formula, space group, method, modulus of rigidity [GPa], elastic modulus [GPa]
Lu2SeS2, Immm, r²SCAN+rVV10, 35, 87
Pt3Na2P, R-3m, r2SCAN, 59, 153
YTiRuO6, Pmn21, r2SCAN, 96, 247
ordered Ba0.25Sr0.75O, R-3, r2SCAN, 52, 130